Computed values

| Formula | Symmetry | System | Functional | Result |
|---|---|---|---|---|
| monoclinic MgCd2SeSTe | Cm, No. 8 | under biaxial strain of +2% in the (001) plane | HSE06 | lowest optical phonon frequency at Γ (imaginary shown as negative) 51.58 1/cm |
| orthorhombic AgZnCl3 | Cmc21, No. 36 | - | PET-MAD-S 1.6+D3(BJ) (machine-learned potential) | lowest optical phonon frequency at Γ (imaginary shown as negative) 16.41 1/cm |
| triclinic MgSc2SeSTe2 | P1, No. 1 | in the MgIn2SeSTe2 lattice | PBEsol | lowest optical phonon frequency at Γ (imaginary shown as negative) 43.50 1/cm; mean high-frequency relative permittivity 6.441; zero-frequency electronic refractive index (directional average) 2.538 |
| monoclinic VNi | P21/m, No. 11 | uniaxial [010] strain of +0.8% | HSE06 | lowest optical phonon frequency at Γ (imaginary shown as negative) 122.4 1/cm |